Calculated properties

Within r²SCAN+rVV10, Ge2HBr·2H2O (space group Cm, #8) (remark: or more) is found to have an effective electron mass mn* in the direction of largest mass of 50 m_e and a largest principal effective mass of holes of 50 m_e. NbON (space group Pmmn, #59) was studied in r²SCAN+D4 (remark: or more), where its effective electron mass mn* in the direction of largest mass equals 50 m_e and its largest principal effective mass of holes equals 50 m_e. α-ZrNCl (space group Pmmn) was studied in r²SCAN+rVV10 (remark: or more), where its effective electron mass mn* in the direction of largest mass equals 50 m_e. Within a calculation of effective masses (r²SCAN on HSE06's structure, without spin-orbit coupling), Ta2CaNa2O7 (space group I4/mmm, #139) (remark: or more) is found to have an effective electron mass mn* in the direction of largest mass of 50 m_e.